DFT results

With DFT (r2SCAN), we obtain for an O atom (bonded to 1 In, 2 Ga and 1 Zn; 3.80 Å from the defect) at an O vacancy (charge 0; the missing O was bonded to 3 In; nearest metals In at 1.7 Å, In at 2.1 Å, In at 2.4 Å, Ga at 2.9 Å and Ga at 3.5 Å) in amorphous InGaZnO4 (cooled at 3 K/ps) (remark: not checked against measurements; a learned potential made the glass; with the core hole its sign may differ) an initial-state O 1s core-level shift (CLS) from the mean O binding energy in the defect-free film of 0.60 eV and an initial-state ΔBE(O 1s) vs. the same atom without the defect of 0.13 eV.